Calculated properties

Crystal; Symmetry; System; Method; Remark; Result
HfO2/SiO2 on Si(001); -; "Hf atom (bonded to 6 O at 1.95 to 2.47 Å; 2.5 Å from the defect's centre; 0.6 Å into the amorphous HfO2 from the SiO2/HfO2 interface nearest the channel's upper face) at an O vacancy (charge 0; 1.6 Å into the amorphous HfO2 from the SiO2/HfO2 interface nearest the channel's upper face) in a stack"; HSE; "one small model of the interface; atoms move off their sites; the defect has rebonded away from its first site"; net charge on Hf from ground-state IAO population analysis 1.61 e
HfN; Fm-3m; Sb migration by the interstitial mechanism; PBEsol on r2SCAN geometries; not checked against measurements; "migration energy for three-dimensional diffusion 3.38 eV; transition-state solution energy of Sb, highest saddle, vs. elemental bulk Sb 16.32 eV; energy of the true interstitial relative to the lowest-energy configuration, in which it occupies a host site 3.32 eV; activation energy for migration as a true interstitial, with no stop on a host atom's site 0.15 eV"
elementary step CF* -> C* + F* on the Pt(111) surface; -; -; RPBE//rev-vdW-DF2; -; energy barrier for the surface reaction from the adsorbed initial state 1.94 eV
SiC (carborundum); P63mc; Ta substituting for Si at the C-core basal-plane 90° Shockley partial, 4H polytype, Burgers vector 1/3⟨1-100⟩, line along ⟨11-20⟩, glide plane (0001), core structure: glide set, with the single-period reconstruction, one defect per 12.3 Å of line; HSE06 on r2SCAN geometries; the same calculation in r2SCAN missed its lab check in Si; "defect–dislocation interaction energy at E_F = E_g/2 above the VBM, attraction counted as positive, charge 0 at the core and +1 in bulk 1.38 eV; dislocation binding energy of the defect with charge +1, positive if attractive 1.37 eV; dislocation binding energy of the defect with charge 0, positive if attractive 2.33 eV"
the reactant complex of the gas-phase protolysis Co(Me-amd)2 + N2H4 → Co(Me-amd)(NH2NH) + HMe-amd; -; "quartet; HMe-amd: N,N'-dimethylacetamidine, Me-amd: N,N'-dimethylacetamidinate"; PBE0-D3(BJ)//ωB97X-D3(BJ); not checked against measurements; enthalpy relative to the separated reactants at 298 K -53.9 kJ/mol
•Si≡O3 defect near the interface of SiO2 on Si-strained Si0.75Ge0.25(110); -; 4.3 Å into the amorphous SiO2 from interface 2, total charge 0, reaction: Si• + HCl → Si-Cl + H; r2SCAN+rVV10 + transition-state theory with a kT/h prefactor; "one path at one site in one model; an end point may not be fully relaxed; a higher saddle may be missing; not checked against measurements"; "log10(k_f/s⁻¹) with zero-point energy correction at 125 °C 4.6; log10(k_f/s⁻¹) with zero-point energy correction at 400 °C 8.2; zero-point-corrected log10 of the reverse reaction rate in s⁻¹ at 125 °C -8.2; zero-point-corrected log10 of the reverse reaction rate in s⁻¹ at 400 °C 0.6"
clean Si(111)-2×2 with adatoms; -; band of the symmetric Si-H stretch of SiH2 bonded to Cl and Si (one mode per cell) at the reacting site after the step SiH2Cl2(g) → SiH2Cl* + Cl* (at an adatom and the nearest rest atom (bare Si and bare Si)), 1.5 nm² cell; rev-vdW-DF2; "not checked against measurements; the product may have lower forms"; IR intensity per cell with the field normal to the surface 6.6 km/mol
Ru at the coincidence interface of Rh(111) with Ti(0001); -; one solute atom per 1.00 nm², matched at 16:13 surface cells, rotated by 13.9°, Ti strained by 1.6% and 1.6%; r²SCAN; "not checked against measurements; an idealized interface, with no sites tried inside the Ti; a lower structure may exist; the conductor would break within itself first"; ΔE_seg^s, bulk Rh substitutional site → Rh fracture surface (negative if segregation is favored) -0.11 eV